formula	space group	system	theory	remark	maximum zone-center phonon frequency (no LO-TO splitting) [cm^-1]
ordered InGa$_{0.5}$Al$_{0.5}$O$_3$	P-6m2	under 2 GPa pressure	SevenNet-l3i5 (machine-learned potential)	without LO-TO splitting	687